First-principles data

LaRh₅Si₂ [#71] by r2SCAN => shear modulus 67 GPa, Young's modulus 179 GPa